First-principles data

## cyclo[C(CHC)CHCHCHCHCH]_ad + O_ad → cyclo[C(CC)CHCHCHCHCH]_ad + OH_ad on the (111) surface of Mo
harmonic transition-state theory on r2SCAN+rVV10//rev-vdW-DF2 results
remark: the same calculation in rev-vdW-DF2 missed its lab check on barriers
log10 of the forward rate constant in s⁻¹ at 200 °C, per site at unit coverages: -0.4
log10 of the forward rate constant in s⁻¹ at 300 °C, per site at unit coverages: 2.1
log10 of the forward rate constant in s⁻¹ at 400 °C, per site at unit coverages: 3.8
log10 of the site-normalized backward rate constant in s⁻¹ at unit coverages, 300 °C: 5.0

## elementary step RuCl₄* + H* → RuCl₃* + HCl* on Ru(0001)
harmonic transition-state theory on optB88-vdW//rev-vdW-DF2 results
remark: the same calculation in rev-vdW-DF2 missed its lab check on barriers; probably too high; only an estimate, as no saddle converged
log10 of the forward rate constant in s⁻¹ at 200 °C, per site at unit coverages: -4.3
log10 of the forward rate constant in s⁻¹ at 300 °C, per site at unit coverages: -0.7
log10 of the forward rate constant in s⁻¹ at 400 °C, per site at unit coverages: 1.9